Ti5AlSb2 (I4/mcm): calculated and measured properties

Lattice constant c: experiment: 5.367 Å (tetragonal) | calculated: r²SCAN 5.21 Å
Lattice constant a: experiment: 10.689 Å (tetragonal) | calculated: r²SCAN 10.46 Å